{"compound": "Mg6CdO7", "space_group": "I4/mmm", "method": "SevenNet-0 (machine-learned potential)", "shear modulus (Hill average) [GPa]": 75.91, "Young's modulus (Hill average) [GPa]": 194.7, "elastic constant C11 [GPa]": 266.9, "elastic constant C12 [GPa]": 87.11, "elastic constant C13 [GPa]": 100.1, "elastic constant C33 [GPa]": 234.3}